{"compound": "bare Ru(0001)", "system": "surface Ru atom (bonded to 9 Ru, and to N of the adsorbate; 0.1 Å above the adsorbate-free surface's top heavy atom; one of 3 alike) beside reacted W(NtBu)2(NMe2)2 (split into C10H24N3W (on Ru) and C2H6N (on Ru)), coverage 0.63 per nm²", "method": "RPBE ΔSCF on r2SCAN+rVV10 geometries", "remark": "its lab check passed, but had no case like this; other products may be lower", "Ru 3d5/2 BE (vs. EF, one-point calibration to experiment) [eV]": 279.87, "Ru 3d5/2 core-level shift with respect to the substrate line [eV]": -0.13}